## Sc5Ni2Te (space group I4/mcm)
r²SCAN results
average volume per atom: 19.9 Å^3/atom